- CrK3S4 (Fmm2): DFT-PBE cell volume per atom 28.6 Å³/atom
- AlScN2 (R-3m): DFT (r2SCAN) cell volume per atom 11.3 Å³/atom